DFT results

We ran hybrid DFT (HSE06) on K6HF5 (space group C2/m) and found that its calculated E_gap is 5.81 eV. We ran DFT (r2SCAN) on Pt2ZnIn (space group I4/mmm) and found that its 5p orbital population per In atom (occupied states) is 2.5 and its barycentre of the filled part of the In 5p band referenced to the Fermi energy is -4.75 eV. When La2Cu2Ge (space group C2/m) is calculated with DFT (r2SCAN), the elastic tensor component C44 is 29.1 GPa, the elastic tensor component C55 is 20.4 GPa, the elastic tensor component C66 is 25.1 GPa, the elastic tensor component C15 is -7.3 GPa, the elastic tensor component C25 is 2.5 GPa and the elastic tensor component C35 is -9.0 GPa. We ran r2SCAN shifted to the HSE06 gap on K3Ba2PuO6 (space group C2/m) and found that its direct absorption onset at α = 1 μm⁻¹ is 3.78 eV, its calculated optical absorption onset relative to E_g is 0.70 eV, its direct absorption onset at α = 10 μm⁻¹ is 5.15 eV, its direct absorption coefficient at 589 nm is 0.00 per μm and its limiting efficiency of a 0.5-micrometre-thick solar cell based on the direct absorption spectrum is 0.4 %.